First-principles data

When the reaction PhMe* → cyclo[C(CH2)CHCHCHCHCH]* + H* on Mo(110) is calculated with harmonic transition-state theory on RPBE//rev-vdW-DF2, the log10 γ at 300 °C, γ = reaction probability per gas-surface collision is -0.3.

We ran harmonic transition-state theory on RPBE//rev-vdW-DF2 on the dissociation step *(CH₃)₂NNH₂ → *N(CH₃)₂ + *NH₂ on F/Ru(0001) with 11.8 F atoms per nm² already on the surface (periodic surface cell of 1.02 square nanometres) (remark: the barrier may be too high, as the path starts above the reactants' lowest state; any barrier to entering the layer is left out; may be too fast, as any rise to the separated fragments isn't counted) and found that its log10 of the reactive sticking coefficient at 300 °C, neglecting site blocking by the layer is -19.8.

We ran harmonic transition-state theory on r2SCAN+rVV10//rev-vdW-DF2 on the reaction RhCl(PF3)2* → RhCl(PF3)* + PF3* on Rh(211) precovered with 5.6 Al per nm² (1.78 nm² cell) (remark: the same calculation in rev-vdW-DF2 missed its lab check on clean surfaces' barriers; the slab's lower magnetic state isn't used; may be too fast, as any rise to the separated fragments isn't counted) and found that its log10 γ at 300 °C, γ = reaction probability per gas-surface collision is 0.0.